First-principles data

| Compound | Space group | Case | Functional | Remark | Result |
|---|---|---|---|---|---|
| sinoite (Si2N2O) | - | O_N–O_N center | HSE06 | the host may rearrange around O_N–O_N(-1) | total magnetization for charge state q = -1 1 Bohr magnetons |
| (001)-oriented HgIn4Te2Se surface | P2/m | outermost layer a half layer of In, subsurface TeSe and, on the other side, outermost layer a half layer of In, subsurface HgTe | r2SCAN+rVV10 | - | γ_avg 0.53 J m⁻²; average of the principal surface stresses (mean of both faces, tension positive) 0.4 N/m |
| Nb2VO6 | P42/mnm | (001) surface, ending in half a plane of VO2 over NbO2, from the bulk band edges | HSE06 | - | ionisation energy 3.91 eV |
| (110)-oriented Ti2Co6B surface | Fm-3m | outermost layer 2 Co, subsurface Ti2Co2B | r²SCAN | - | γ_surf 2.97 J m⁻² |